Calculated properties

compound & theory & remark & result \\
\hline
trigonal Sc2C(01-11)/cubic LiCl(100) stack & r²SCAN+rVV10 with HSE06 band edges & this method failed a lab check: a barrier's change between two metals on one substrate & n-type barrier height 2.58 eV; p-type barrier height 5.31 eV \\
Fm-3m MgO(100) on R-3m NaRhO2(10-11) & r²SCAN+rVV10 with HSE06 band edges & - & ΔEv (film relative to the substrate) -1.57 eV; ΔEc (film relative to the substrate) 1.88 eV \\